Calculated properties

rev-vdW-DF2 run on hexagonal GST225, +2% uniaxial strain along [1-100] finished: energy relative to the unstrained cell = 2.324 meV/atom, uniaxial stress, positive in tension = 1.216 GPa
rev-vdW-DF2 run on PbGe2C (P3m1), -3% biaxial strain in the (0001) plane, other dimensions held (remark: doubtful) finished: energy relative to the unstrained cell = 26.08 meV/atom
SevenNet-l3i5 (machine-learned potential) run on Li2PtGa (F-43m), +1.5% biaxial strain in the (110) plane finished: energy relative to the unstrained cell = 2.625 meV/atom, mean in-plane stress, positive in tension = 1.934 GPa
PBE+D3(BJ) run on stannite-type CZGeSe, +3% biaxial strain in the (001) plane finished: energy relative to the unstrained cell = 8.074 meV/atom, mean in-plane stress, positive in tension = 1.920 GPa